Simulation summary

According to DFT (LDA), Nb3VO10 in P1 (remark: doubtful: it includes the strain energy of another functional's geometry) has an energy of formation of -2.77 eV per atom.
According to MACE-MPA-0+D3(BJ) (machine-learned potential), Sr3SiO in Imma has an energy of formation of -1.47 eV per atom.
According to BLYP, CsLi2VO4 in I-42m (remark: doubtful: it includes the strain energy of another functional's geometry) has an energy of formation of -2.31 eV per atom.
At the hybrid DFT (HSE06) level, Y2Cu2Te in P-6m2 shows an energy of formation of -0.78 eV per atom.
According to DFT (r2SCAN), CdHg4SeS2Te2 in Cm has an energy of formation of -0.29 eV per atom.
At the hybrid DFT (HSE06) level, Ca2Au3Si in Pmm2 shows an energy of formation of -0.64 eV per atom.
At the DFT-PBEsol level, CuIn4Sb in C2/m shows an energy of formation of 0.10 eV per atom.
According to rev-vdW-DF2, ZrTa2TiB4 in Pmm2 (remark: doubtful: it includes the strain energy of another functional's geometry) has an energy of formation of -0.82 eV per atom.
According to hybrid DFT (HSE06), WRh5Al4 in P4/mmm (remark: doubtful: it includes the strain energy of another functional's geometry) has an energy of formation of -1.10 eV per atom.
According to DFT-PBEsol, SrIn2O4 (strontium indate) in C2 has an energy of formation of -1.90 eV per atom.
At the DFT-PBEsol level, HfZrSnSe6 in R3 (remark: doubtful: it includes the strain energy of another functional's geometry) shows an energy of formation of -0.93 eV per atom.
At the PET-OMAD-S (machine-learned potential) level, Ga2Al in C2/m shows an energy of formation of 0.01 eV per atom.